Compound & Theory & Result \\
\hline
BaTiF$_6$(01$\bar{1}$2) (R$\bar{3}$m) covered by HgIn(01$\bar{1}$2) (R$\bar{3}$m) & r²SCAN+rVV10 & shortest distance across the interface 2.43 angstrom; interfacial dipole shift -0.12 eV \\
film of NiAl(110) on KCl(110) & r²SCAN+rVV10 with HSE06 band edges & φ$_{Bn}$ 3.07 eV \\